DFT results

compound & system & theory & remark & result \\
\hline
α-cristobalite SiO₂(101) slab terminated by 2.4 Me3SiO and 2.4 OH groups per nm² of surface & C atom (in a molecule with no bond to the surface; bonded to 3 H and N; one of 6 alike) of intact adsorbed SiH(NMe2)3, surface coverage 0.61 nm⁻² & r2SCAN ΔSCF on r2SCAN+rVV10 geometries & its lab check passed, but had no case like this; one of several forms of this termination & C 1s binding energy (referenced to the vacuum level of the adsorbate-free surface, calibrated to one measured line) 290.33 eV \\
uncovered (0001) face of ruthenium & C atom (bonded to H and 2 C, and to 3 Ru of the surface) of intact adsorbed HfCp2Me2, surface coverage 0.99 nm⁻² & r2SCAN ΔSCF on r2SCAN+rVV10 geometries & its lab check passed, but had no case like this; partly dissociated, with a bond stretched by over 18% & C 1s binding energy (referenced to the Fermi level, calibrated to one measured line) 284.88 eV \\
β-Si₃N₄ (0001) with surface densities of 6.0 nm⁻² for NH₂ and 6.0 nm⁻² for NH & C atom (in C6H18N3Zr; bonded to 3 H and N; one of 2 alike) of the adsorbed product of the step N-Zr(NEtMe)3* + NH3 → N-Zr(NH2)(NEtMe)2* + HNEtMe (earlier: Zr(NEtMe)4 binds at N-H and loses NEtMe as HNEtMe), surface coverage 0.67 nm⁻² & PBEsol ΔSCF on r2SCAN+rVV10 geometries & its lab check passed, but had no case like this; the product may have lower forms & C 1s binding energy (referenced to the vacuum level of the adsorbate-free surface, calibrated to one measured line) 289.24 eV \\
hydroxylated monoclinic ZrO₂(001) surface (7.5 bridging OH/nm²) & C atom (in C4H13HfN2O; bonded to 3 H and N; one of 4 alike) of the adsorbed product of the step O-Hf(NMe2)3* + H2O → O-Hf(NMe2)2(OH)* + HNMe2 (earlier: Hf(NMe2)4 binds at O-H and loses NMe2 as HNMe2), surface coverage 0.93 nm⁻² & r2SCAN ΔSCF on r2SCAN+rVV10 geometries & its lab check passed, but had no case like this; the product may have lower forms & C 1s binding energy (referenced to the vacuum level of the adsorbate-free surface, calibrated to one measured line) 290.45 eV \\
monoclinic HfO₂ (1̄11) surface after fluorination (18.3 × 10¹⁴ F atoms/cm²) & C atom (bonded to 2 H, C and S) of intact adsorbed BuSH, surface coverage 0.76 nm⁻² & HSE06 ΔSCF on r2SCAN+rVV10 geometries & its lab check passed, but had no case like this; the surface is metastable, as it has a lower form; a bond of the surface opens & C 1s binding energy (referenced to the vacuum level of the adsorbate-free surface, calibrated to one measured line) 291.32 eV \\
hydroxylated α-Al₂O₃(11̄02) (4.1 terminal OH/nm², 4.1 bridging OH/nm²) & C atom (in C2H6Al; bonded to 3 H and Al) of reacted AlMe3 (split into C2H6Al (on Al and O) and CH3 (on Al)), surface coverage 0.82 nm⁻² & PBEsol ΔSCF on r2SCAN+rVV10 geometries & its lab check passed, but had no case like this; other products may be lower & C 1s binding energy (referenced to the vacuum level of the adsorbate-free surface, calibrated to one measured line) 288.54 eV \\
Si(100)-(2×1) slab with one OH at the same end of every dimer in a row and one H at the opposite end & C atom (in a molecule with no bond to the surface; bonded to H and 2 C; one of 5 alike) of intact adsorbed benzaldehyde, surface coverage 0.85 nm⁻² & HSE06 ΔSCF on r2SCAN+rVV10 geometries & its lab check passed, but had no case like this; the surface is metastable, as it has a lower form; at best metastable, as a reacted form is lower; less sure, as electrons probably drifted into a level that the hole pulls down & C 1s binding energy (referenced to the vacuum level of the adsorbate-free surface, calibrated to one measured line) 290.05 eV \\
uncovered (111) face of copper & C atom (bonded to O and Co, and to Cu of the surface; one of 4 alike) of intact adsorbed dicobalt hexacarbonyl tert-butylacetylene, surface coverage 0.67 nm⁻² & PBEsol ΔSCF on r2SCAN+rVV10 geometries & its lab check passed, but had no case like this; partly dissociated, with a bond stretched by over 18% & C 1s binding energy (referenced to the Fermi level, calibrated to one measured line) 286.01 eV \\
p(2×1)-O/Mo(110) (0.5 ML, threefold hollow) & C atom (in C4H10N; bonded to 3 H and C; C-C 1.51 Å) of reacted Hf(NEt2)4 (split into C12H30HfN3 (on O) and C4H10N (on Mo)), surface coverage 0.55 nm⁻² & RPBE ΔSCF on r2SCAN+rVV10 geometries & its lab check passed, but had no case like this; other products may be lower & C 1s binding energy (referenced to the Fermi level, calibrated to one measured line) 284.49 eV \\